Pt_Ir in AlCuIrTi in F-43m, no. 216 (1 out of 8) was studied in r²SCAN, where its substitutional energy equals -0.25 eV.
Bi_Ge (5-fold site) in Ge3Pt4TaY2 in C222, no. 21 (1 out of 9) was studied in PBEsol, where its substitutional energy equals 1.68 eV.
Within PBEsol, Sc substituting for Hf (site 2 of 2) in Hf2ZrVN4 in R3m (1 in 8) (remark: doubtful: the cells may differ in a second way, such as a distortion that only some of them made, so their differences needn't come from the stated change) is found to have a substitutional energy of -0.99 eV.
Au_Ag (11-fold site) in Ag3Cu2La2 in C2/m, no. 12 (1 out of 12) was studied in HSE06, where its substitutional energy equals -0.77 eV.
Within HSE06, Lu_Sc (site 3 of 4) in Ga3Sc5 in C2/m, no. 12 (1 out of 20) is found to have a substitutional energy of 0.04 eV.
Within r²SCAN, S substituting for O in Cu6InO8 in I4/mmm (1 in 16) is found to have a substitutional energy of 2.39 eV.
Bi_In (site 2 of 2) in InSb-IV in Cmcm, no. 63 (1 out of 12) was studied in PET-OMat-S (machine-learned potential) (remark: doubtful: this method may have relaxed the cell to another structure than the given one), where its substitutional energy equals 0.29 eV.
K_La (site 3 of 3) in BaLa5Sb6 in C2/m, no. 12 (1 out of 15) was studied in PBEsol, where its substitutional energy equals 3.41 eV.
In_Ag in AgCaPt4 in F-43m, no. 216 (1 out of 8) was studied in r2SCAN+SOC, where its substitutional energy equals -0.76 eV.
P_As in AsBa2 in I4/mmm, no. 139 (1 out of 10) was studied in HSE06, where its substitutional energy equals 0.39 eV.
Within PBEsol, Na_Nb (12-fold site) in B4Nb3 in C2/m, no. 12 (1 out of 15) is found to have a substitutional energy of 3.40 eV.
Cl substituting for S (site 2 of 2) in Hf3TiS4Se4 in P-3m1 (1 in 12) was studied in r2SCAN+rVV10, where its substitutional energy equals -0.01 eV.